sapphire (alumina), Cu_i-C_O associate, charge 0, spin 1/2, about C1 symmetry, nucleus: Al with 5 O at 1.84 to 2.12 Å, 1 C at 1.93 Å and 1 Cu at 2.21 Å, 2.21 Å from the atom with the most spin
functional: HSE06
quadrupole coupling eQVzz/h of ²⁷Al: -16.9 MHz
field-gradient asymmetry η: 0.10
net spin on the atom (in its Voronoi cell): 0.010 electrons
net s spin on the atom (in its PAW sphere): 0.002 electrons
net p spin on the atom (in its PAW sphere): 0.003 electrons
net d spin on the atom (in its PAW sphere): 0.003 electrons

wurtzite AlN [P63mc], Li on Al's site next to Sc on Al's site, charge 0, spin 1, about Cs symmetry, nucleus: Al with 4 N at 1.87 to 1.89 Å, 1.89 Å from the atom with the most spin, mean of 2 alike
functional: DD-PBE0 on HSE06 geometries
quadrupole coupling eQVzz/h of ²⁷Al: 3.64 MHz
net spin on the atom (in its Voronoi cell): -0.002 electrons